Computed values

We ran HISS on La₂Si₂O₇(110) surface (C2/m) (5.7 Å thick film) and found that its theoretical direct gap E_g,dir is 5.707 eV.
We ran HSE06 hybrid DFT on As substituting for Te (site 2 of 2) in Ge7S2Se3Te2 (Cm) (1 in 6) and found that its substitution energy E_sub is 0.46 eV.
We ran r2SCAN meta-GGA on a neutral Al self-interstitial in CePtAl₄Ge₂ (R3̄m) (32-atom supercell) (remark: doubtful: the cell isn't fully relaxed) and found that its DOS near E_F (about ±0.4 eV) is 0.592 states/eV per atom, its spin polarization near the Fermi level is 60.34 %, its total magnetization of the cell is 3.867 μ_B and its maximum spin magnetic moment on a single atom is 0.925 μ_B.
We ran SevenNet-l3i5 (machine-learned potential) on a N-on-O substitution in rhombohedral double perovskite Ba₂LaIrO₆ (1/18 substitution) and found that its substitution energy E_sub is 3.75 eV.
When a (101̄1) slab of YSi₂ (thickness of about 8 Å, with substitution of the outermost Si by Ge) is calculated with r2SCAN meta-GGA (remark: doubtful), the DOS near E_F (about ±0.2 eV) is 0.328 states/eV per atom.
When CaLa3Te4 (P63/mmc) is calculated with HSE03, the elastic constant C33 is 75.64 GPa, the elastic constant C44 is 29.57 GPa and the Hill-averaged Poisson ratio is 0.333.
We ran r2SCAN meta-GGA on a neutral La self-interstitial in CaLa₂CSn (P4/mmm) (30-atom supercell) and found that its maximum host-atom displacement Δr_max is 0.575 angstrom.
We ran r2SCAN meta-GGA on a Ge-on-As substitution in YFe₄As₂ (P4₂/mnm) (1/8 substitution) and found that its a-axis lattice constant is 7.579 angstrom, its cell length c is 3.721 angstrom, its average of the 6 shortest interatomic distances from the doping site is 2.463 angstrom and its relative change in mean atomic volume is 0.421 %.
We ran rVV10 on FeC₆Sn₂N₆ (P3̄) (remark: doubtful) and found that its directionally averaged hole effective mass (harmonic mean) is 3.255 m₀.
When a (001) film of Au2Cu (about 11 Å thick, with Ag for the outermost Au) is calculated with DFT (PBEsol), the work function is 4.50 eV.
We ran PET-OMAD-S (machine-learned potential) on the (111) surface of Hf2Rh6C (Fm-3m) (4.6 Å film) and found that its specific surface energy is 2.13 J m-2.
We ran Stillinger-Weber (force field) on Cd₂Hg₂Te₃S (P1) and found that its E_mix (ref. CdHgS₂ and CdHgTe₂, both I4̄2d) is 14.26 meV atom⁻¹.
We ran HSE12 on the (110) surface of WTiO4 (I41md) (11.9 Å film) and found that its work function is 4.71 eV.
When MgLa₂Y(110) surface (P4mm) (5.2 Å thick film) is calculated with r2SCAN meta-GGA, the specific surface energy is 0.81 J m-2.
When a Ru-on-In substitution (site 3 of 4) in In₄NP₂As (P1) (1/16 substitution) is calculated with AM05 (remark: doubtful: it includes the strain energy of another functional's geometry), the substitution energy E_sub is 2.01 eV.
We ran vdW-DF3-opt1 on In₃GaAlSb₅ (Imm2) (remark: doubtful: it includes the strain energy of another functional's geometry) and found that its enthalpy of formation is -0.09 eV per atom.
When TiHf₅NbC₇ (Cm) is calculated with r2SCAN meta-GGA, the a-axis lattice constant is 5.610 angstrom, the lattice parameter b is 3.239 angstrom and the cell length c is 18.55 angstrom.
We ran HSE06 hybrid DFT on GaAl₂AsSb₂(100) surface (I4̄m2) (4.2 Å thick film) and found that its E_vac − E_VBM is 5.40 eV.
When a Sc-on-Ru substitution in Ru₂B₃ (P6₃/mmc) (1/16 substitution) is calculated with optB86b-vdW (remark: doubtful: it includes the strain energy of another functional's geometry), the substitution energy E_sub is 1.08 eV.
We ran DFT (PBEsol) on Mg₃IrGa₃Ge₂ (P6̄2m) and found that its DOS near E_F (about ±0.2 eV) is 0.359 states/eV per atom.
When a two-dimensional structure of TiS₂I₂ is calculated with HSE06 hybrid DFT, the theoretical width of the largest electronic gap close to E_F is 1.779 eV and the theoretical ε(lowest unoccupied) − ε(highest occupied) is 1.779 eV.
When Li₂AgMnCl₆ (P1) is calculated with PBEsol+DMFT, the maximum long-time d-shell magnetic moment in the paramagnetic phase is 4.183 μ_B and the largest instantaneous d-electron local moment is 4.267 μ_B.
Experimentally, Ni0.75Pt0.25 (alloy) has a saturation moment per atom of 0.44 μB. When PtNi₃ (R3̄m) is calculated with DFT-LDA, the net spin moment is 0.55 μB/atom.
We ran HSE06 hybrid DFT on Zr₂IrCo (Cmcm) and found that its DOS near E_F (about ±0.4 eV) is 0.347 states/eV per atom.
We ran TASK on VPt2S3Se3 (Cm) and found that its net spin moment is 0.11 μB/atom.
We ran HSE12s on a (001) slab of CoNi₂Al₂ (slab thickness of about 7 Å, surface indexed in the ordered cell) and found that its work function is 4.67 eV.
We ran DFT (PBEsol) on Cd2HfTiO6 (R3) and found that its enthalpy of formation is -2.48 eV per atom.
We ran HSE12 on the (0001) surface of CaAu3Zn3 (P63/m) (10.5 Å film) (remark: doubtful) and found that its DOS near E_F (about ±0.2 eV) is 0.237 states/eV per atom.
We ran r²SCAN+SOC on a Nb-on-Ti substitution (site 1 of 5) in TiAl (P3m1) (1/20 substitution) and found that its DOS near E_F (about ±0.4 eV) is 0.817 states/eV per atom.
We ran DFT (PBEsol) on a neutral missing Y atom in Y₂ZrO₅ (C2/c) (supercell size: 32 atoms, reference: pure elements) and found that its E_f is 13.20 eV.
When a Mn-on-Al substitution (6-fold site) in delta-Al₃Ni₂ (1/18 substitution) is calculated with PET-OMat-S (machine-learned potential), the substitution energy E_sub is 1.42 eV.
We ran DFT (PBEsol) on a Se-on-N substitution in CrMo₂CN₂ (P6̄m2) (1/8 substitution) (remark: doubtful) and found that its DOS near E_F (about ±0.4 eV) is 0.520 states/eV per atom, its spin polarization near the Fermi level is -1.39 %, its total magnetization of the cell is 0.238 μ_B and its maximum spin magnetic moment on a single atom is 2.043 μ_B.